Calculated properties

EuGaO6Te (P312, no. 149) / DFT-r2SCAN / other spins edge below the valence band top: 0.33 eV / other spins edge above the conduction band bottom: 3.25 eV
Cl6IrNiRb (P312, no. 149) / r2SCAN+U+rVV10 / other spins edge below the valence band top: 0.01 eV / other spins edge above the conduction band bottom: 0.24 eV
Na3EuF7 (Cm) / DFT-r2SCAN / other spins edge below the valence band top: 0.15 eV / other spins edge above the conduction band bottom: 3.85 eV
C18H18Cu3N18Na2O6 (P-1) / r2SCAN+rVV10 / other spins edge below the valence band top: 0.03 eV / other spins edge above the conduction band bottom: 1.07 eV
Cs2NaFe(CN)6 (cesium sodium hexacyanoferrate(III)) (P21/c, no. 14) / DFT-r2SCAN / other spins edge below the valence band top: 0.60 eV / other spins edge above the conduction band bottom: 3.21 eV
FeO12P4 (P-1, no. 2) / r2SCAN+U / other spins edge below the valence band top: 0.15 eV / other spins edge above the conduction band bottom: 1.81 eV
Cs2MgCrBr6 (C2/m) / r2SCAN+U+rVV10 / other spins edge below the valence band top: 1.51 eV / other spins edge above the conduction band bottom: 1.99 eV
Bi2NaSe6U (R3, no. 146) / r2SCAN+rVV10 / other spins edge below the valence band top: 0.00 eV / other spins edge above the conduction band bottom: 0.45 eV
Br8CeNa2Pu (P2/m, no. 10) / r2SCAN+U / other spins edge below the valence band top: 1.12 eV / other spins edge above the conduction band bottom: 1.33 eV
LiS3TlU (Cmcm, no. 63) / DFT-r2SCAN / other spins edge below the valence band top: 1.17 eV / other spins edge above the conduction band bottom: 0.88 eV
VOF (vanadium(III) oxyfluoride) (Pnma, no. 62) / r2SCAN+U / other spins edge below the valence band top: 2.22 eV / other spins edge above the conduction band bottom: 1.18 eV
NH4Ni(HCO2)Cl2 (C2/c, no. 15) / r2SCAN+U+rVV10 / other spins edge below the valence band top: 0.90 eV / other spins edge above the conduction band bottom: 1.44 eV
Rb2PbNpBr8 (P2/m) / r2SCAN+U / other spins edge below the valence band top: 0.04 eV / other spins edge above the conduction band bottom: 0.79 eV
CeKSe2 (R-3m, no. 166) / r2SCAN+rVV10 / other spins edge below the valence band top: 1.56 eV / other spins edge above the conduction band bottom: 0.20 eV
CuH3O7STb (Pnma, no. 62) / r2SCAN+U / other spins edge below the valence band top: 0.52 eV / other spins edge above the conduction band bottom: 2.36 eV
I4NaPa (C2/m, no. 12) / r2SCAN+rVV10 / other spins edge below the valence band top: 2.34 eV / other spins edge above the conduction band bottom: 0.22 eV
Rb8CmO6 (P-1) / r2SCAN+rVV10 / other spins edge below the valence band top: 0.57 eV / other spins edge above the conduction band bottom: 0.88 eV
Br5LiNpTl (C2/c, no. 15) / r2SCAN+U / other spins edge below the valence band top: 1.15 eV / other spins edge above the conduction band bottom: 0.53 eV
Tl4Pu3TiS8 (R-3m) / r2SCAN+rVV10 / other spins edge below the valence band top: 0.97 eV / other spins edge above the conduction band bottom: 0.37 eV
Mo2O8PaSr (I-4, no. 82) / r2SCAN+U / other spins edge below the valence band top: 2.26 eV / other spins edge above the conduction band bottom: 0.33 eV
F8MoSn2 (P-1, no. 2) / r2SCAN+U+rVV10 / other spins edge below the valence band top: 0.26 eV / other spins edge above the conduction band bottom: 1.05 eV
Ge4MgMn2O12 (C2, no. 5) / r2SCAN+U / other spins edge below the valence band top: 1.25 eV / other spins edge above the conduction band bottom: 1.90 eV
BaZnVF7 (P21/c) / r2SCAN+U / other spins edge below the valence band top: 2.16 eV / other spins edge above the conduction band bottom: 1.24 eV
CaO12Pu3Rb2 (P-1, no. 2) / r2SCAN+U / other spins edge below the valence band top: 0.21 eV / other spins edge above the conduction band bottom: 0.16 eV
CoFeO6Sb (P-31c, no. 163) / r2SCAN+U / other spins edge below the valence band top: 0.22 eV / other spins edge above the conduction band bottom: 0.70 eV
Ce2Se6Tl3Y (C2/m, no. 12) / r2SCAN+rVV10 / other spins edge below the valence band top: 0.54 eV / other spins edge above the conduction band bottom: 0.35 eV
CrGeIrO6 (P42nm, no. 102) / r2SCAN+U / other spins edge below the valence band top: 0.06 eV / other spins edge above the conduction band bottom: 2.52 eV
O24P6SnW3 (P1, no. 1) / r2SCAN+U / other spins edge below the valence band top: 2.16 eV / other spins edge above the conduction band bottom: 0.57 eV
F4Na2OV (C2/c, no. 15) / r2SCAN+U / other spins edge below the valence band top: 2.53 eV / other spins edge above the conduction band bottom: 0.78 eV
Na2BaCuV2O8 (C2/c) / r2SCAN+U / other spins edge below the valence band top: 0.22 eV / other spins edge above the conduction band bottom: 1.58 eV
Br6MnPdRb2 (Fm-3m, no. 225) / r2SCAN+U+rVV10 / other spins edge below the valence band top: 0.35 eV / other spins edge above the conduction band bottom: 3.21 eV
PtF3 (platinum trifluoride) (R-3, no. 148) / DFT-r2SCAN / other spins edge below the valence band top: 0.44 eV / other spins edge above the conduction band bottom: 0.20 eV